- a free-standing (0001) film of 7 cation layers cut from α (corundum, R-3c) Al2O3, indexed on a 4.8 × 4.8 × 13.0 Å cell, 2×2 cell, bare, doped with 1 Ga for Al per 78 Å² cell, dopants in the second cation layer: one-shot HSE06 on r2SCAN+rVV10 orbitals and geometries (remark: the same calculation in r2SCAN+rVV10 missed its lab check) Ga segregation energy relative to the film center, negative when favorable 0.025 eV per Ga